Simulation summary

Formula  Symmetry  Method  Remark  Result
LaNbS4  I41/a  TASK  -  calculated band gap 1.94 eV
CoTa  Pm-3m, No. 221  HSE06  not the ground state  net magnetic moment 0.97 μB/atom